First-principles data

| compound | space group | method | remark | ΔE$_{mix}$ vs. P3m1 HgMg$_2$S$_2$Se and P3m1 HgMg$_2$Te$_2$Se [meV/atom] |
|---|---|---|---|---|
| Hg1 Mg2 S1 Se1 Te1 | Pm, no. 6 | PBEsol+D3(BJ) | doubtful: it includes the strain energy of another functional's geometry | 8.260 |